Calculated properties

PET-OMat-S (machine-learned potential) gives RuSrBa₂O₆ (I4/m, #87) (-1% equibiaxial strain in (001)) (remark: not the ground state) a volume per atom of 15.8 Å³ per atom.
DFT-HSE06 gives CuFr₅O₂Te (P4/mmm, #123) a calculated E_gap of 1.47 eV.
WC predicts that NiNb₃ (Pm3̄n, #223) has an electronic DOS in a window of about ±0.2 eV centered on the Fermi energy of 1.157 states/eV per atom.
DFT-r2SCAN predicts that WVP₂ (P3̄m1, #164) (remark: without LO-TO splitting) has a highest-frequency Γ mode without LO–TO splitting of 451 cm-1.